1. WPt5 (P-62m), +2% uniaxial deformation along [1-100]: GGA-PBEsol volume per atom 15 Å³/atom